First-principles data

Cl incorporated on the O sublattice (next to 1 W) in tetragonal tungsten trioxide [P4/nmm, #129] (1 out of 24) was studied in PBE, where its lattice constant a equals 5.332 Å, its lattice constant c equals 4.263 Å, its mean distance from the doped site to its nearest neighbour equals 2.377 Å and its change in volume per atom equals 5.647 %.

Ga incorporated on the Al sublattice (site 2 of 2) in D022 zirconium trialuminide [I4/mmm, #139] (1 out of 27) was studied in PBE, where its lattice constant a equals 3.958 Å, its lattice constant c equals 9.022 Å, its mean distance from the doped site to its 12 nearest neighbours equals 2.938 Å and its change in volume per atom equals -0.090 %.

Within PBE+D3(BJ), As incorporated on the S sublattice in ordered In0.75Ga0.25Se0.75S0.25 [P3m1, #156] (1 out of 4) is found to have a lattice constant a of 3.955 Å, a lattice constant c of 16.31 Å, a mean distance from the doped site to its 3 nearest neighbours of 2.595 Å and a change in volume per atom of 0.115 %.

Within PBE, Br incorporated on the Te sublattice (next to 2 Na and 4 Sc) in ordered Na0.5Li0.5ScTe2 [P4/mmm, #123] (12.5% Br doping) is found to have a lattice constant a of 6.045 Å, a lattice constant c of 5.791 Å, a mean distance from the doped site to its 6 nearest neighbours of 3.026 Å and a change in volume per atom of -0.664 %.